Task: estimate the r2SCAN result for the (01-12) surface of SiC (P63mc) (4H polytype, 16.5 Å slab, relaxed in the 1×1 cell, a cut that shares one atomic plane's atoms between the two sides, with C outermost on both sides, on one of the slab's two faces, for the Si atom 0.71 Å below the outermost atom) (remark: may depend on the slab's thickness).
Answer: outward displacement from the bulk site -0.05 Å, lateral displacement from the bulk site 0.19 Å, Bader charge 2.71 e, shortest Si-C distance 1.859 Å and atomic magnetic moment 0.00 μB

Q: What does RPBE give for a fluorine adatom on copper (110) (remark: not checked against measurements)?
A: The adsorption energy from the free atom (negative if bound) is -3.933 eV.

Task: estimate the r2SCAN result for an O atom (bonded to 3 In; 3.41 Å from the defect) at interstitial H (charge -1; as a hydroxyl; nearest metals Ga at 2.4 Å, In at 2.6 Å, In at 2.7 Å, In at 2.8 Å and In at 3.2 Å) in amorphous oxide with a metal composition of In:Ga:Zn = 4:1:1 (remark: such values missed their lab check; a learned potential made the glass; metals trap two of the electrons, and in HSE06 such forms are almost never as stable as charge +1; includes a lasting rearrangement of the glass).
Answer: quadrupole coupling C_Q of ¹⁷O 4.16 MHz and field-gradient asymmetry η 0.58

Q: What does HSE06 ΔSCF on r²SCAN+rVV10 geometries give for a C atom (bonded to 2 O and C, and to O of the surface) of intact adsorbed CF3COOH on HfO₂(1̄11) (monoclinic, hydroxylated, 2.3 terminal OH nm⁻² + 2.3 bridging OH nm⁻²) (coverage 0.76 × 10¹⁴ cm⁻²) (remark: its lab check passed, but had no case like this; at best metastable, as a reacted form is lower; a bond of the surface opens)?
A: The core-level C 1s binding energy (from the vacuum level of the adsorbate-free surface, calibrated to one measured line) is 294.71 eV.